With HSE06, we obtain for Ba$_{2}$CaRuO$_{6}$ in I4/m, #87 (remark: not the ground state) an atomic volume of 14.4 Å^3/atom.
With MACE-MPA-0 (machine-learned potential), we obtain for CaLaPdCu in F-43m, #216 a polycrystalline longitudinal elastic wave velocity v$_{l}$ of 3.538 km/s, a polycrystalline transverse sound velocity of 1.756 km/s and a Debye characteristic temperature from elastic data of 203.9 K.
With LDA, we obtain for Cd$_{5}$S$_{2}$Se$_{2}$Te in Imm2, #44 a formation energy from the elements of -0.54 eV/atom.
Calculations on Nb4PdAg in Cmmm with MACE-MPA-0 (machine-learned potential) yield an atomic volume of 17.4 Å^3/atom.
Calculations on Ba$_{2}$SrCaO$_{4}$ in P2/m, #10 (shear strain of +3.6% between the [100] and [010] directions) with MACE-MPA-0+D3(BJ) (machine-learned potential) yield a strain energy E$_{s}$ of 3.421 meV atom⁻¹ and a shearing stress of 1.667 GPa.
Calculations on BaNi2Ge2O7 in I4/mmm with AM05 (remark: not the ground state) yield a magnetic moment of 0.31 μB per atom.
Calculations on CdZn4Se2Te3 in R3m with HISS+SOC yield a theoretical smallest valence-to-conduction band gap at the same k-point of 1.148 eV and a harmonic average of the effective mass of holes over crystal directions of 0.284 m_e.
Calculations on MgCdZn3O5 in R3m with PET-OMat-S+D3(BJ) (machine-learned potential) yield an atomic volume of 12.9 Å^3/atom.
With N12, we obtain for AuCd$_{2}$AlSe$_{4}$ in I-42m, #121 (with the lattice vectors of AgCd$_{2}$AlSe$_{4}$) a softest optical mode frequency at q = 0 (negative if unstable) of 11.33 cm-1.
Calculations on MnFe$_{2}$In$_{3}$ in P4/mmm, #123 with TM yield a theoretical energy gap of 0.00 eV.
Calculations on Pb$_{2}$Cl$_{5}$F in I4mm, #107 with vdW-DF3-opt2 (remark: doubtful: it includes the strain energy of another functional's geometry) yield a formation energy from the elements of -1.10 eV/atom.
With r2SCAN, we obtain for GaS (gallium monosulfide) in Pnnm, #58 a lattice constant a of 5.476 Å, a unit-cell edge length b of 9.135 Å, a unit-cell edge length c of 3.653 Å, a volumetric mass density of 3.700 g/cm^3, an average nearest-neighbor distance of 2.318 Å and a shortest S–neighbor distance in the first coordination shell of 2.318 Å. When GaS (P63/mmc) is measured, the density is 3.86 g/cm³ (298 K).
Calculations on ZnCd$_{2}$Al$_{3}$Bi$_{3}$Te$_{3}$ in Cm, #8 with AM05 (remark: doubtful: it includes the strain energy of another functional's geometry) yield a ΔE$_{mix}$ vs. R3m CdAlBiTe and R3m ZnAlBiTe of -0.727 meV atom⁻¹.
With HSE06, we obtain for LaCN$_{2}$F in Cmcm, #63 (remark: doubtful: it includes the strain energy of another functional's geometry) a formation energy from the elements of -1.78 eV/atom.
With PET-OMAD-S (machine-learned potential), we obtain for ordered RuGe$_{0.4}$Si$_{0.6}$ in P4/mmm, #123 a formation energy from the elements of -0.55 eV/atom.
Calculations on SiSe$_{2}$ (silicon(IV) selenide) in I-42d, #122 with PBEsol yield a largest normal-mode wavenumber at the simulation cell's Brillouin-zone center of 442.9 cm-1.
With PBEsol, we obtain for NiPd$_{3}$In$_{8}$ in Pm-3m, #221 a compression modulus of 92 GPa.
With PBEsol, we obtain for TiZn$_{2}$Si in P4/mmm, #123 a softest optical mode frequency at q = 0 (negative if unstable) of 158.4 cm-1.
With HSE06, we obtain for YCuAl in C2/m, #12 (with the lattice vectors of YCuZn) an average DOS within approximately ±0.2 eV of the Fermi level of 0.476 states/eV per atom.
Calculations on Sn$_{3}$Ge$_{4}$S$_{3}$Se$_{4}$ in R3m, #160 with PBEsol yield an atomic volume of 22.5 Å^3/atom.
Calculations on YTi$_{2}$TaO$_{8}$ in I-4m2, #119 with GAM yield a harmonic average of the effective mass of holes over crystal directions of 4.568 m_e.
Calculations on La$_{2}$ZrScGe$_{2}$ in Immm, #71 (under 4 GPa) with r2SCAN yield a largest Ge–ligand distance in the first coordination shell of 3.236 Å and a ΔV/V of -5.462 %.
With PET-OMat-S (machine-learned potential), we obtain for chalcopyrite CuBS$_{2}$ ((110) biaxial strain, ε = +3%) an atomic volume of 14.8 Å^3/atom.
Calculations on CuAgGe2N2O2 in Pm with PBEsol yield a formation energy from the elements of -0.53 eV/atom.